Relaxed structures from a DFT study of Al on W's site beside a vacancy of Se in free-standing monolayer 2H-WSe2

They can include metastable forms and reference structures, such as a clean host or a free molecule. Learned potentials proposed many of the starting structures, and made any amorphous part.

A slab (AlSe71W35, charge -1, net moment 2 μB), relaxed in HSE06:
107
Lattice="19.7233 0 0 -9.8616 17.0809 0 0 0 19" pbc="T T F"
Se 8.071 16.065 7.745
Se 1.643 4.814 7.823
Se 9.86 13.231 7.847
Se -8.062 16.056 7.756
Se 3.283 1.918 7.878
Se 6.582 1.906 7.914
Se 9.862 1.905 7.93
Se 13.141 1.91 7.913
Se 16.43 1.931 7.872
Se 8.216 4.746 7.937
Se 11.504 4.748 7.937
Se -1.659 4.788 7.853
Se 4.928 4.757 7.92
Se 14.789 4.761 7.924
Se -3.291 7.602 7.922
Se -0.006 7.619 7.915
Se 3.29 7.607 7.918
Se 6.571 7.587 7.928
Se 9.86 7.582 7.932
Se 13.15 7.589 7.931
Se -4.918 10.423 7.918
Se -1.64 10.445 7.918
Se 1.64 10.445 7.917
Se 4.92 10.428 7.916
Se 8.207 10.415 7.914
Se 11.515 10.414 7.914
Se -6.538 13.237 7.874
Se 6.543 13.244 7.874
Se -3.267 13.271 7.912
Se 0.002 13.284 7.918
Se 3.271 13.276 7.912
Se -4.85 16.108 7.86
Se -1.624 16.132 7.918
Se 1.627 16.133 7.915
Se 4.86 16.114 7.857
Se 0.002 1.749 8.15
Al 9.857 16.575 9.288
W 16.346 0.01 9.483
W -1.639 2.961 9.496
W 1.641 3.011 9.494
W -0.003 5.693 9.548
W 4.927 14.237 9.549
W 8.213 14.172 9.497
W 11.514 14.163 9.498
W -6.481 17.055 9.494
W 9.864 0.003 9.587
W 8.214 2.844 9.591
W 11.508 2.847 9.59
W 4.921 2.851 9.558
W 14.801 2.854 9.559
W -3.266 5.705 9.581
W 3.262 5.704 9.57
W 6.565 5.696 9.59
W 9.86 5.692 9.598
W 13.152 5.699 9.593
W -4.928 8.539 9.59
W 4.928 8.542 9.587
W 8.214 8.532 9.588
W 11.506 8.533 9.589
W -1.651 8.553 9.581
W 1.645 8.552 9.577
W -6.559 11.375 9.57
W -3.282 11.382 9.581
W 0.001 11.391 9.583
W 3.283 11.384 9.579
W 6.56 11.381 9.569
W 9.861 11.376 9.555
W -4.919 14.231 9.551
W -1.636 14.233 9.58
W 1.639 14.236 9.579
W -3.275 17.077 9.568
W 3.278 17.076 9.565
Se -8.226 16.192 11.074
Se 8.239 16.219 11.071
Se 3.186 1.887 11.151
Se 6.548 1.896 11.236
Se 13.172 1.895 11.233
Se 16.521 1.902 11.165
Se -1.604 4.741 11.242
Se 4.905 4.737 11.232
Se 14.81 4.738 11.235
Se -3.28 7.592 11.249
Se -0.003 7.588 11.222
Se 3.279 7.591 11.24
Se -4.928 10.441 11.246
Se -1.641 10.443 11.247
Se 1.644 10.441 11.245
Se 4.929 10.444 11.244
Se 8.217 10.445 11.23
Se 11.504 10.446 11.231
Se -6.585 13.294 11.207
Se -3.292 13.288 11.231
Se 0.003 13.288 11.245
Se 3.298 13.293 11.228
Se 6.59 13.303 11.207
Se 9.86 13.295 11.187
Se -4.921 16.126 11.219
Se -1.643 16.133 11.241
Se 1.649 16.134 11.241
Se 4.936 16.139 11.21
Se 9.862 1.898 11.252
Se 8.208 4.742 11.253
Se 11.51 4.742 11.255
Se 1.599 4.755 11.255
Se 6.568 7.591 11.252
Se 9.859 7.593 11.254
Se 13.151 7.593 11.255

A slab (AlSe71W35, charge -2, net moment 1 μB), relaxed in r2SCAN+rVV10:
107
Lattice="19.7951 0 0 -9.8975 17.143 0 0 0 19" pbc="T T F"
Se -8.096 16.132 7.746
Se 8.1 16.132 7.746
Se 6.608 1.922 7.909
Se 9.899 1.919 7.926
Se 13.191 1.922 7.909
Se 3.31 1.951 7.854
Se 16.489 1.951 7.854
Se -1.653 4.794 7.85
Se 1.657 4.794 7.85
Se 4.95 4.785 7.92
Se 8.249 4.774 7.931
Se 11.55 4.774 7.931
Se 14.849 4.786 7.92
Se -3.295 7.631 7.915
Se 0.002 7.639 7.913
Se 3.3 7.631 7.915
Se 6.597 7.626 7.925
Se 9.9 7.622 7.928
Se 13.202 7.626 7.925
Se -4.933 10.47 7.913
Se -1.642 10.484 7.912
Se 1.646 10.484 7.912
Se 4.937 10.47 7.913
Se 8.241 10.468 7.908
Se 11.558 10.468 7.908
Se -6.556 13.297 7.862
Se -3.277 13.329 7.905
Se 0.002 13.336 7.912
Se 3.281 13.329 7.905
Se 6.56 13.297 7.862
Se 9.9 13.309 7.854
Se -4.877 16.182 7.855
Se -1.63 16.197 7.908
Se 1.634 16.197 7.908
Se 4.881 16.182 7.854
Se 0.002 1.728 8.171
Al 9.9 16.631 9.296
W 3.394 0.036 9.481
W 16.405 0.036 9.48
W -1.656 2.953 9.502
W 1.66 2.953 9.502
W -8.211 14.239 9.497
W 8.215 14.239 9.497
W -4.939 14.289 9.545
W 4.943 14.289 9.545
W 9.9 0.006 9.582
W 4.937 2.868 9.557
W 8.246 2.865 9.587
W 11.553 2.865 9.587
W 14.862 2.868 9.557
W -3.268 5.729 9.576
W 0.002 5.708 9.551
W 3.272 5.729 9.576
W 6.596 5.728 9.59
W 9.9 5.722 9.595
W 13.203 5.728 9.59
W -4.939 8.577 9.586
W -1.65 8.585 9.578
W 1.654 8.585 9.578
W 4.943 8.577 9.586
W 8.246 8.578 9.586
W 11.553 8.578 9.586
W -6.579 11.432 9.566
W -3.288 11.431 9.577
W 0.002 11.435 9.58
W 3.292 11.431 9.577
W 6.583 11.432 9.566
W 9.9 11.435 9.553
W -1.64 14.293 9.575
W 1.644 14.293 9.575
W -3.284 17.141 9.562
W 3.288 17.141 9.562
Se -8.258 16.279 11.07
Se 8.262 16.279 11.07
Se 3.222 1.91 11.175
Se 6.577 1.908 11.232
Se 9.9 1.911 11.249
Se 13.222 1.908 11.232
Se 16.577 1.91 11.175
Se -1.607 4.749 11.243
Se 1.611 4.749 11.243
Se 4.93 4.762 11.233
Se 14.869 4.762 11.233
Se -3.286 7.621 11.247
Se 0.002 7.613 11.224
Se 3.29 7.621 11.247
Se -4.942 10.488 11.243
Se -1.645 10.484 11.246
Se 1.649 10.484 11.246
Se 4.946 10.488 11.243
Se 8.251 10.499 11.23
Se 11.548 10.499 11.23
Se -3.303 13.346 11.228
Se 0.002 13.341 11.243
Se 3.307 13.346 11.228
Se -6.601 13.355 11.214
Se 6.605 13.355 11.214
Se 9.9 13.371 11.178
Se -4.952 16.203 11.206
Se -1.651 16.198 11.241
Se 1.655 16.198 11.241
Se 4.956 16.203 11.206
Se 8.243 4.768 11.254
Se 11.556 4.768 11.254
Se 6.595 7.63 11.253
Se 9.9 7.633 11.252
Se 13.204 7.63 11.253

A slab (AlSe71W35, charge -2, net moment 3 μB), relaxed in r2SCAN+rVV10:
107
Lattice="19.7951 0 0 -9.8975 17.143 0 0 0 19" pbc="T T F"
Se 3.368 1.92 7.829
Se 16.446 1.909 7.839
Se -1.647 4.838 7.811
Se 1.648 4.826 7.819
Se 9.899 13.303 7.845
Se -8.108 16.149 7.755
Se 8.099 16.139 7.758
Se 6.632 1.908 7.898
Se 9.9 1.906 7.916
Se 13.171 1.908 7.897
Se 4.954 4.779 7.912
Se 8.253 4.766 7.917
Se 11.545 4.766 7.919
Se 14.844 4.777 7.91
Se -3.305 7.643 7.901
Se 0.002 7.632 7.917
Se 3.305 7.642 7.897
Se 6.599 7.623 7.913
Se 9.899 7.619 7.918
Se 13.197 7.623 7.913
Se -4.94 10.474 7.907
Se -1.645 10.479 7.906
Se 1.643 10.48 7.906
Se 4.938 10.471 7.905
Se 8.24 10.466 7.902
Se 11.555 10.467 7.903
Se -6.569 13.305 7.866
Se -3.278 13.321 7.901
Se -0.001 13.326 7.907
Se 3.276 13.318 7.899
Se 6.565 13.299 7.865
Se -4.87 16.169 7.853
Se -1.628 16.184 7.903
Se 1.627 16.183 7.904
Se 4.863 16.162 7.85
Se 0.004 1.769 8.324
Al 9.898 16.667 9.311
W 3.407 0.015 9.488
W 4.966 2.84 9.548
W 14.835 2.841 9.548
W 1.822 2.985 9.492
W 17.997 3.009 9.488
W -0.001 5.695 9.547
W 9.897 11.433 9.549
W 8.233 14.233 9.497
W 11.559 14.241 9.498
W -4.936 14.283 9.543
W 4.931 14.28 9.543
W 6.486 17.129 9.49
W 8.257 2.859 9.579
W 11.545 2.856 9.579
W -3.274 5.74 9.554
W 3.271 5.745 9.552
W 6.604 5.722 9.576
W 9.898 5.717 9.583
W 13.196 5.721 9.576
W -4.948 8.579 9.577
W -1.658 8.585 9.572
W 1.662 8.585 9.571
W 4.946 8.577 9.575
W 8.247 8.575 9.576
W 11.55 8.573 9.577
W -6.585 11.432 9.562
W -3.291 11.426 9.573
W -0.001 11.428 9.577
W 3.291 11.424 9.572
W 6.583 11.428 9.561
W -1.64 14.283 9.571
W 1.641 14.281 9.571
W -3.274 17.133 9.558
W 0 17.139 9.577
W 3.276 17.134 9.559
Se -8.261 16.291 11.079
Se 8.247 16.272 11.08
Se 3.279 1.879 11.197
Se 6.599 1.899 11.23
Se 9.9 1.902 11.244
Se 13.204 1.899 11.231
Se 16.538 1.875 11.184
Se 1.639 4.749 11.238
Se -1.633 4.757 11.245
Se 4.932 4.759 11.208
Se 8.245 4.764 11.245
Se 11.553 4.763 11.244
Se 14.865 4.756 11.212
Se -3.297 7.622 11.237
Se 0.003 7.608 11.212
Se 3.298 7.621 11.239
Se 6.597 7.623 11.241
Se 9.898 7.627 11.242
Se 13.199 7.623 11.243
Se -4.949 10.486 11.238
Se -1.648 10.477 11.244
Se 1.648 10.477 11.243
Se 4.947 10.482 11.237
Se 8.249 10.492 11.225
Se 11.546 10.492 11.225
Se -3.303 13.336 11.227
Se 0 13.331 11.241
Se 3.301 13.333 11.228
Se -6.609 13.357 11.207
Se 6.605 13.35 11.206
Se 9.899 13.359 11.187
Se -4.936 16.186 11.207
Se -1.648 16.186 11.239
Se 1.646 16.186 11.237
Se 4.928 16.179 11.213

A slab (AlSe71W35, charge -2, net moment 3 μB), relaxed in HSE06:
107
Lattice="19.7233 0 0 -9.8616 17.0809 0 0 0 19" pbc="T T F"
Se 3.377 1.919 7.817
Se 16.393 1.891 7.843
Se -1.646 4.83 7.808
Se 1.646 4.803 7.826
Se -8.088 16.093 7.76
Se 8.059 16.063 7.766
Se 6.615 1.899 7.899
Se 9.867 1.897 7.917
Se 13.125 1.897 7.898
Se 8.226 4.749 7.917
Se 11.504 4.747 7.92
Se 4.94 4.764 7.913
Se 14.789 4.757 7.909
Se -3.295 7.616 7.904
Se 0.003 7.602 7.919
Se 3.291 7.614 7.896
Se 6.576 7.595 7.915
Se 9.863 7.591 7.92
Se 13.149 7.595 7.915
Se -4.924 10.437 7.911
Se -1.641 10.439 7.91
Se 1.635 10.44 7.909
Se 4.917 10.429 7.907
Se 8.209 10.427 7.905
Se 11.512 10.429 7.907
Se 6.535 13.243 7.869
Se -6.549 13.258 7.869
Se -3.27 13.273 7.905
Se -0.003 13.275 7.911
Se 3.261 13.265 7.902
Se 9.864 13.255 7.855
Se -4.86 16.113 7.859
Se -1.624 16.123 7.903
Se 1.619 16.121 7.906
Se 4.839 16.096 7.853
Se 0.01 1.773 8.279
Al 9.86 16.628 9.313
W 3.39 0.039 9.484
W 4.956 2.832 9.546
W 14.781 2.833 9.545
W 1.833 2.946 9.483
W 17.947 3.003 9.476
W -0.003 5.674 9.545
W 3.263 5.727 9.548
W -4.924 14.23 9.543
W 4.908 14.223 9.544
W 8.195 14.171 9.501
W 11.52 14.19 9.502
W 6.458 17.048 9.492
W 8.232 2.849 9.576
W 11.506 2.844 9.576
W -3.27 5.717 9.552
W 6.585 5.702 9.573
W 9.864 5.695 9.581
W 13.149 5.699 9.574
W -4.932 8.547 9.576
W 4.926 8.542 9.574
W 8.217 8.543 9.575
W 11.508 8.541 9.576
W -1.65 8.55 9.572
W 1.656 8.551 9.57
W -6.564 11.393 9.563
W -3.281 11.383 9.573
W -0.003 11.384 9.577
W 3.277 11.379 9.572
W 6.556 11.38 9.562
W 9.859 11.388 9.55
W -1.636 14.231 9.571
W 1.633 14.226 9.571
W -3.261 17.069 9.556
W -0.002 17.075 9.575
W 3.262 17.071 9.558
Se -8.244 16.24 11.073
Se 8.202 16.192 11.08
Se 3.289 1.876 11.2
Se 6.582 1.892 11.224
Se 9.867 1.894 11.238
Se 13.158 1.891 11.225
Se 16.482 1.865 11.167
Se -1.629 4.742 11.238
Se 1.641 4.721 11.22
Se 4.918 4.744 11.201
Se 8.218 4.746 11.239
Se 11.511 4.744 11.237
Se 14.81 4.737 11.208
Se -3.287 7.593 11.232
Se 0.004 7.576 11.208
Se 3.285 7.591 11.235
Se 6.573 7.594 11.236
Se 9.862 7.598 11.237
Se 13.151 7.593 11.238
Se -4.933 10.448 11.234
Se -1.644 10.437 11.24
Se 1.639 10.436 11.239
Se 4.926 10.439 11.234
Se 8.217 10.451 11.222
Se 11.503 10.453 11.221
Se -6.587 13.31 11.206
Se -3.294 13.289 11.222
Se -0.003 13.281 11.237
Se 3.285 13.279 11.225
Se 6.574 13.293 11.206
Se 9.863 13.309 11.182
Se -4.927 16.134 11.197
Se -1.643 16.127 11.234
Se 1.637 16.125 11.233
Se 4.902 16.115 11.213

A slab (AlSe71W35, charge -1), relaxed in HSE06:
107
Lattice="19.7233 0 0 -9.8616 17.0809 0 0 0 19" pbc="T T F"
Se 3.325 1.929 7.84
Se 16.398 1.929 7.841
Se -1.668 4.777 7.848
Se 1.667 4.777 7.848
Se -8.08 16.069 7.76
Se 8.079 16.069 7.76
Se 6.587 1.914 7.897
Se 9.862 1.908 7.909
Se 13.136 1.914 7.897
Se 4.939 4.769 7.909
Se 8.22 4.755 7.916
Se 11.503 4.755 7.917
Se 14.784 4.769 7.909
Se -3.29 7.604 7.905
Se 0 7.595 7.909
Se 3.29 7.604 7.905
Se 6.574 7.596 7.915
Se 9.861 7.592 7.918
Se 13.149 7.596 7.915
Se -4.919 10.427 7.905
Se -1.639 10.437 7.903
Se 1.639 10.437 7.903
Se 4.919 10.427 7.905
Se 8.21 10.424 7.903
Se 11.513 10.424 7.903
Se -6.539 13.242 7.86
Se 6.539 13.242 7.86
Se 9.862 13.247 7.859
Se -3.27 13.274 7.896
Se 0 13.281 7.9
Se 3.27 13.274 7.896
Se -4.867 16.116 7.853
Se -1.627 16.133 7.894
Se 1.627 16.133 7.895
Se 4.867 16.116 7.853
Se 0 1.696 8.327
Al 9.861 16.452 9.354
W 3.377 0.04 9.476
W 16.346 0.04 9.476
W 1.706 2.936 9.487
W 4.928 2.859 9.547
W 14.795 2.859 9.547
W 18.017 2.937 9.487
W 0 5.671 9.547
W 9.862 11.38 9.55
W -4.925 14.229 9.537
W 4.925 14.229 9.537
W 8.183 14.168 9.502
W 11.54 14.168 9.502
W -3.272 17.078 9.547
W 3.272 17.078 9.547
W 9.861 0.004 9.565
W 8.219 2.853 9.571
W 11.504 2.853 9.571
W -3.274 5.714 9.569
W 3.274 5.714 9.569
W 6.577 5.705 9.576
W 9.861 5.698 9.58
W 13.146 5.705 9.576
W -4.926 8.541 9.575
W -1.647 8.545 9.567
W 1.647 8.545 9.567
W 4.926 8.541 9.575
W 8.215 8.54 9.576
W 11.508 8.54 9.576
W -6.558 11.381 9.559
W -3.279 11.383 9.565
W 0 11.387 9.566
W 3.279 11.383 9.565
W 6.557 11.381 9.559
W -1.637 14.236 9.56
W 1.637 14.236 9.56
Se -8.202 16.195 11.096
Se 8.202 16.195 11.096
Se 3.242 1.897 11.178
Se 6.562 1.898 11.215
Se 9.861 1.899 11.231
Se 13.161 1.898 11.215
Se 16.481 1.897 11.179
Se -1.626 4.732 11.224
Se 1.626 4.732 11.224
Se 4.923 4.747 11.22
Se 8.215 4.746 11.238
Se 11.508 4.746 11.238
Se 14.8 4.747 11.22
Se -3.281 7.596 11.237
Se 0 7.574 11.21
Se 3.281 7.596 11.237
Se 6.572 7.598 11.24
Se 9.861 7.598 11.239
Se 13.151 7.598 11.24
Se -4.925 10.443 11.231
Se -1.64 10.439 11.231
Se 1.64 10.439 11.231
Se 4.924 10.443 11.231
Se 8.217 10.449 11.222
Se 11.506 10.449 11.222
Se -6.571 13.291 11.209
Se -3.29 13.292 11.213
Se 0 13.288 11.225
Se 3.29 13.292 11.213
Se 6.571 13.291 11.209
Se 9.862 13.3 11.179
Se -4.931 16.141 11.188
Se -1.645 16.135 11.221
Se 1.644 16.135 11.221
Se 4.931 16.141 11.188

A slab (AlSe71W35, charge -2, net moment 1 μB), relaxed in HSE06:
107
Lattice="19.7233 0 0 -9.8616 17.0809 0 0 0 19" pbc="T T F"
Se -8.068 16.061 7.75
Se 8.069 16.062 7.751
Se 3.299 1.937 7.854
Se 6.584 1.906 7.91
Se 9.861 1.903 7.927
Se 13.138 1.905 7.911
Se 16.422 1.938 7.854
Se 8.218 4.748 7.933
Se 11.505 4.748 7.933
Se -1.652 4.767 7.852
Se 1.653 4.768 7.852
Se 4.933 4.761 7.92
Se 14.79 4.761 7.92
Se -3.286 7.594 7.917
Se 0 7.603 7.911
Se 3.286 7.595 7.917
Se 6.572 7.59 7.927
Se 9.862 7.586 7.932
Se 13.152 7.589 7.928
Se -4.917 10.422 7.916
Se -1.639 10.436 7.914
Se 1.639 10.437 7.914
Se 4.917 10.422 7.916
Se 8.209 10.421 7.912
Se 11.515 10.421 7.912
Se -6.535 13.239 7.865
Se 6.535 13.24 7.865
Se -3.268 13.271 7.908
Se 0 13.278 7.914
Se 3.268 13.271 7.908
Se 9.861 13.251 7.86
Se -4.862 16.114 7.856
Se -1.626 16.128 7.91
Se 1.626 16.128 7.91
Se 4.863 16.115 7.857
Se -0.001 1.726 8.129
Al 9.863 16.589 9.293
W 3.379 0.029 9.477
W 16.345 0.031 9.478
W -1.649 2.924 9.494
W 1.647 2.926 9.493
W 0 5.68 9.545
W -8.184 14.173 9.497
W -4.924 14.228 9.544
W 4.924 14.228 9.544
W 8.184 14.174 9.498
W 8.215 2.846 9.586
W 11.507 2.846 9.586
W 4.92 2.852 9.554
W 14.802 2.851 9.554
W -3.262 5.698 9.573
W 3.262 5.699 9.573
W 6.571 5.698 9.588
W 9.862 5.693 9.594
W 13.152 5.698 9.589
W -4.923 8.536 9.586
W -1.645 8.544 9.575
W 1.645 8.544 9.575
W 4.923 8.536 9.585
W 8.214 8.537 9.586
W 11.509 8.537 9.586
W -6.556 11.381 9.567
W -3.279 11.38 9.576
W 0 11.384 9.578
W 3.279 11.38 9.576
W 6.556 11.381 9.566
W 9.862 11.383 9.553
W -1.636 14.232 9.573
W 1.636 14.232 9.573
W -3.273 17.069 9.56
W 0 17.078 9.58
W 3.273 17.069 9.56
Se -8.231 16.209 11.064
Se 8.233 16.21 11.064
Se 3.212 1.897 11.166
Se 6.551 1.891 11.226
Se 9.861 1.895 11.244
Se 13.171 1.891 11.226
Se 16.51 1.896 11.167
Se -1.602 4.719 11.231
Se 1.602 4.719 11.231
Se 4.911 4.736 11.229
Se 8.211 4.741 11.25
Se 14.812 4.736 11.229
Se -3.275 7.582 11.242
Se 0 7.573 11.218
Se 3.275 7.583 11.241
Se 6.569 7.593 11.249
Se 9.861 7.596 11.249
Se 13.155 7.593 11.25
Se -4.925 10.439 11.239
Se -1.641 10.435 11.241
Se 1.641 10.435 11.241
Se 4.925 10.44 11.239
Se 8.218 10.452 11.227
Se 11.505 10.452 11.227
Se -6.578 13.297 11.21
Se -3.293 13.289 11.223
Se 0 13.283 11.238
Se 3.293 13.289 11.223
Se 6.578 13.297 11.21
Se 9.861 13.312 11.174
Se -4.938 16.137 11.2
Se -1.647 16.13 11.236
Se 1.646 16.13 11.236
Se 4.939 16.137 11.2
Se 11.512 4.741 11.25

A slab (AlSe71W35, charge +1), relaxed in rev-vdW-DF2:
107
Lattice="19.8263 0 0 -9.9132 17.1701 0 0 0 19" pbc="T T F"
Se -8.11 16.137 7.723
Se 8.109 16.137 7.723
Se -1.665 4.85 7.795
Se 1.665 4.85 7.795
Se -6.577 13.3 7.848
Se 6.577 13.299 7.848
Se 9.913 13.271 7.807
Se -4.888 16.195 7.829
Se 4.887 16.195 7.828
Se 3.288 1.933 7.861
Se 6.609 1.926 7.882
Se 9.913 1.918 7.897
Se 13.217 1.926 7.882
Se 16.538 1.933 7.86
Se 4.959 4.782 7.893
Se 8.26 4.771 7.909
Se 11.566 4.771 7.909
Se 14.867 4.782 7.893
Se -3.314 7.648 7.893
Se 3.314 7.648 7.893
Se 6.609 7.624 7.898
Se 9.913 7.615 7.901
Se 13.217 7.624 7.898
Se 0 7.667 7.886
Se -4.946 10.477 7.886
Se -1.65 10.505 7.885
Se 1.65 10.505 7.885
Se 4.946 10.477 7.885
Se 8.251 10.456 7.884
Se 11.576 10.456 7.884
Se -3.29 13.345 7.882
Se 3.289 13.345 7.882
Se 0 13.358 7.885
Se -1.64 16.224 7.89
Se 1.64 16.224 7.89
Se 0 1.723 8.253
Al 9.913 16.509 9.31
W -1.626 3.063 9.481
W 1.626 3.064 9.481
W 0 5.715 9.54
W 9.913 11.42 9.549
W 8.269 14.221 9.491
W 11.557 14.221 9.491
W -4.954 14.311 9.543
W 4.954 14.311 9.542
W -6.531 17.149 9.483
W 6.53 17.15 9.482
W 6.603 0.007 9.558
W 9.913 0.012 9.577
W 13.223 0.008 9.557
W 4.941 2.869 9.554
W 8.256 2.858 9.583
W 11.57 2.858 9.583
W 14.886 2.869 9.554
W -3.281 5.732 9.574
W 3.281 5.732 9.574
W 6.6 5.728 9.586
W 9.913 5.72 9.591
W 13.226 5.728 9.586
W -1.66 8.603 9.569
W 1.66 8.603 9.569
W 4.961 8.585 9.581
W 8.26 8.568 9.582
W 11.566 8.568 9.582
W 14.865 8.585 9.581
W -6.595 11.426 9.562
W -3.304 11.444 9.571
W 3.304 11.444 9.571
W 6.596 11.426 9.562
W 0 11.454 9.572
W -1.649 14.311 9.569
W 1.648 14.311 9.568
Se -8.26 16.27 11.104
Se 8.259 16.27 11.105
Se 3.164 1.916 11.162
Se 16.662 1.916 11.162
Se 4.936 4.763 11.249
Se 14.89 4.763 11.249
Se 0 7.635 11.23
Se 8.261 10.487 11.247
Se 11.566 10.488 11.247
Se 9.913 13.338 11.213
Se -6.623 13.356 11.219
Se -3.313 13.361 11.241
Se 3.313 13.361 11.241
Se 6.622 13.356 11.219
Se -4.956 16.22 11.23
Se -1.66 16.224 11.248
Se 1.66 16.224 11.248
Se 4.956 16.22 11.229
Se 6.577 1.909 11.251
Se 9.913 1.909 11.268
Se 13.249 1.909 11.25
Se -1.615 4.799 11.277
Se 1.615 4.799 11.277
Se 8.254 4.765 11.267
Se 11.572 4.765 11.267
Se -3.301 7.638 11.257
Se 3.301 7.639 11.257
Se 6.606 7.63 11.271
Se 9.913 7.625 11.271
Se 13.22 7.63 11.271
Se -4.955 10.495 11.26
Se -1.652 10.502 11.257
Se 1.652 10.502 11.257
Se 4.955 10.495 11.26
Se 0 13.362 11.256

A slab (AlSe71W35, net moment 1 μB), relaxed in rev-vdW-DF2:
107
Lattice="19.8263 0 0 -9.9132 17.1701 0 0 0 19" pbc="T T F"
Se -8.118 16.143 7.732
Se 8.119 16.142 7.733
Se 3.308 1.933 7.848
Se 16.518 1.932 7.848
Se -1.668 4.829 7.813
Se 1.668 4.828 7.814
Se -6.577 13.304 7.846
Se 6.576 13.304 7.846
Se 9.913 13.289 7.821
Se -4.89 16.196 7.831
Se 4.891 16.196 7.832
Se 6.613 1.925 7.882
Se 9.913 1.917 7.897
Se 13.214 1.925 7.882
Se 4.958 4.785 7.896
Se 8.261 4.773 7.906
Se 11.566 4.773 7.907
Se 14.868 4.784 7.896
Se -3.311 7.645 7.892
Se 3.31 7.645 7.891
Se 6.608 7.627 7.899
Se 9.913 7.62 7.902
Se 13.219 7.627 7.899
Se 0 7.654 7.889
Se -4.946 10.478 7.887
Se -1.649 10.499 7.886
Se 1.649 10.499 7.886
Se 4.946 10.478 7.887
Se 8.252 10.464 7.885
Se 11.575 10.464 7.885
Se -3.289 13.344 7.881
Se 3.289 13.344 7.881
Se 0 13.356 7.885
Se -1.639 16.221 7.886
Se 1.639 16.221 7.886
Se 0 1.722 8.274
Al 9.914 16.522 9.334
W 3.386 -0.001 9.482
W 16.44 -0.002 9.482
W -1.66 3.015 9.49
W 1.66 3.014 9.49
W 0 5.712 9.546
W 8.252 14.228 9.498
W 11.574 14.229 9.498
W -4.954 14.308 9.542
W 4.954 14.307 9.542
W 6.611 0.003 9.555
W 9.913 0.008 9.574
W 13.215 0.003 9.555
W 4.945 2.868 9.554
W 8.257 2.861 9.58
W 11.569 2.861 9.581
W 14.881 2.868 9.555
W -3.283 5.738 9.575
W 3.283 5.739 9.575
W 6.604 5.728 9.584
W 9.913 5.721 9.589
W 13.223 5.728 9.584
W -4.956 8.584 9.58
W -1.658 8.597 9.57
W 1.658 8.597 9.57
W 4.956 8.584 9.58
W 8.259 8.574 9.581
W 11.568 8.574 9.581
W -6.595 11.432 9.562
W -3.301 11.443 9.57
W 3.301 11.443 9.57
W 6.594 11.432 9.562
W 9.913 11.427 9.55
W 0 11.452 9.571
W -1.648 14.311 9.566
W 1.648 14.311 9.566
Se -8.254 16.272 11.113
Se 8.254 16.271 11.113
Se 3.202 1.908 11.179
Se 6.584 1.907 11.247
Se 13.242 1.907 11.247
Se 16.625 1.908 11.179
Se 4.939 4.765 11.247
Se 14.888 4.765 11.248
Se 0 7.628 11.232
Se 8.26 10.493 11.246
Se 11.566 10.493 11.246
Se 9.913 13.35 11.209
Se -6.617 13.358 11.224
Se -3.311 13.361 11.239
Se 3.311 13.36 11.239
Se 6.616 13.357 11.225
Se -4.957 16.22 11.223
Se -1.657 16.222 11.246
Se 1.657 16.222 11.246
Se 4.957 16.22 11.223
Se 9.913 1.908 11.262
Se -1.621 4.783 11.268
Se 1.621 4.783 11.267
Se 8.255 4.766 11.265
Se 11.571 4.766 11.265
Se -3.299 7.638 11.259
Se 3.299 7.638 11.259
Se 6.605 7.632 11.268
Se 9.913 7.629 11.267
Se 13.221 7.632 11.268
Se -4.953 10.496 11.257
Se -1.65 10.499 11.255
Se 1.65 10.499 11.255
Se 4.953 10.496 11.257
Se 0 13.361 11.252

A slab (AlSe71W35, charge -1), relaxed in rev-vdW-DF2:
107
Lattice="19.8263 0 0 -9.9132 17.1701 0 0 0 19" pbc="T T F"
Se -8.125 16.145 7.739
Se 8.124 16.145 7.739
Se 3.326 1.936 7.824
Se 16.501 1.936 7.824
Se -1.671 4.807 7.822
Se 1.671 4.807 7.822
Se -6.571 13.305 7.838
Se 6.571 13.305 7.839
Se 9.913 13.313 7.84
Se -4.895 16.197 7.831
Se 4.896 16.197 7.831
Se 6.616 1.922 7.877
Se 9.913 1.916 7.893
Se 13.21 1.922 7.877
Se 4.96 4.788 7.891
Se 8.261 4.776 7.9
Se 11.565 4.776 7.9
Se 14.867 4.788 7.891
Se -3.307 7.641 7.886
Se 0 7.642 7.886
Se 3.307 7.642 7.885
Se 6.607 7.631 7.896
Se 9.913 7.627 7.901
Se 13.219 7.631 7.897
Se -4.945 10.478 7.886
Se -1.648 10.493 7.883
Se 1.648 10.493 7.883
Se 4.944 10.478 7.886
Se 8.253 10.474 7.885
Se 11.573 10.474 7.885
Se -3.287 13.342 7.877
Se 3.287 13.342 7.877
Se 0 13.352 7.881
Se -1.638 16.218 7.877
Se 1.638 16.218 7.877
Se 0 1.708 8.273
Al 9.913 16.526 9.355
W 3.391 0.029 9.475
W 16.435 0.03 9.476
W 4.946 2.868 9.547
W 14.88 2.867 9.547
W -1.684 2.963 9.484
W 1.683 2.963 9.484
W 0 5.706 9.543
W -8.219 14.238 9.502
W 8.219 14.238 9.502
W -4.953 14.301 9.537
W 4.953 14.301 9.538
W -3.296 17.167 9.548
W 3.296 17.167 9.548
W 9.913 0.003 9.566
W 8.259 2.863 9.573
W 11.568 2.863 9.573
W -3.284 5.74 9.569
W 3.284 5.74 9.569
W 6.606 5.73 9.578
W 9.913 5.724 9.583
W 13.22 5.73 9.578
W -4.951 8.582 9.576
W -1.656 8.591 9.566
W 1.656 8.591 9.566
W 4.951 8.582 9.576
W 8.257 8.581 9.577
W 11.569 8.581 9.577
W -6.592 11.438 9.56
W -3.296 11.441 9.566
W 0 11.447 9.566
W 3.297 11.441 9.566
W 6.592 11.438 9.56
W 9.913 11.435 9.551
W -1.647 14.31 9.56
W 1.647 14.31 9.561
Se -8.245 16.273 11.115
Se 8.246 16.273 11.115
Se 3.229 1.907 11.187
Se 6.588 1.906 11.237
Se 13.238 1.906 11.237
Se 16.597 1.907 11.188
Se -1.624 4.76 11.248
Se 1.624 4.76 11.247
Se 4.941 4.765 11.24
Se 14.885 4.765 11.24
Se 0 7.617 11.229
Se 8.26 10.5 11.243
Se 11.567 10.501 11.243
Se -6.604 13.357 11.231
Se -3.307 13.36 11.233
Se 0 13.358 11.245
Se 3.307 13.36 11.234
Se 6.604 13.356 11.232
Se 9.913 13.368 11.197
Se -4.96 16.223 11.211
Se -1.656 16.22 11.241
Se 1.656 16.22 11.241
Se 4.96 16.223 11.211
Se 9.913 1.907 11.252
Se 8.255 4.767 11.259
Se 11.571 4.767 11.259
Se -3.295 7.633 11.257
Se 3.295 7.633 11.256
Se 6.604 7.633 11.261
Se 9.913 7.634 11.26
Se 13.223 7.633 11.261
Se -4.95 10.495 11.251
Se -1.648 10.494 11.251
Se 1.648 10.494 11.251
Se 4.95 10.494 11.251
